Calculated properties

## AsNaSr (110) surface (space group F-43m), film 15.1 angstroms in thickness
optB88-vdW results
CBM depth below vacuum: 3.0 eV

## RbSbSr (100) surface (space group P4/nmm), film 8.4 angstroms in thickness
DFT-HSE06 results
surface energy γ: 0.4 J m-2

## Hf2TaS4Se2 (space group P-3m1), Bi substituting for S (site 2 of 2), 1 in 16
r2SCAN+D3(BJ) results
density of states N(E) averaged over approximately E_F ± 0.4 eV: 0.292 states/eV per atom

## Ag2Al (010) surface (space group Cm), film 7.3 angstroms in thickness
EAM (force field) results
surface energy γ: 1.1 J m-2

## Al2C2CrNb3 (space group P3m1)
DFT-HSE06 results
density of states N(E) averaged over approximately E_F ± 0.4 eV: 0.306 states/eV per atom

## Fe3Pd4Ni (space group C2/m)
DFT-HSE06 results
remark: doubtful: it relaxed to a cell whose proportions differ from the given one's by over 8%
density of states N(E) averaged over approximately E_F ± 0.4 eV: 0.300 states/eV per atom
spin polarization ratio near the Fermi energy: -40.06 %
highest spin magnetic moment among all atomic sites: 3.653 μ_B

## monoclinic GaTe, indium atom occupying a tellurium lattice site (site 3 of 3), 1 out of 18
HSE06+D3(BJ) results
theoretical HOMO-LUMO gap: 0.000 eV

## AgAl4 (space group C2/m)
DFT-PBEsol results
density of states N(E) averaged over approximately E_F ± 0.4 eV: 0.364 states/eV per atom

## alpha-NaO3V, nitrogen atom occupying an oxygen lattice site (2-fold site), 1 out of 24
vdW-DF2 results
remark: doubtful: it includes the strain energy of another functional's geometry
energy of substitution: 4.6 eV

## Ag2AsS3 (space group Imm2)
DFT (LDA) results
remark: doubtful
density of states N(E) averaged over approximately E_F ± 0.2 eV: 0.448 states/eV per atom

## I3Re (space group P21/m), manganese atom occupying a rhenium lattice site (7-fold site), 1 out of 6
LC-ωPBE results
remark: doubtful: the cells may be in different spin or electronic states, so their differences needn't come from the stated change
theoretical largest spacing between adjacent energy levels near the Fermi level: 3.775 eV
theoretical HOMO-LUMO gap: 3.775 eV
highest spin magnetic moment among all atomic sites: 3.955 μ_B

## B2LaNRh2 (space group I4/mmm), sulfur atom occupying a nitrogen lattice site, 1 out of 5
r2SCAN+D3(BJ)-ATM results
energy of substitution: 0.9 eV